First-principles data

Within GGA-PBE, CaSrTi2O6 [Amm2] is found to have an atomic volume of 12.2 A^3/atom.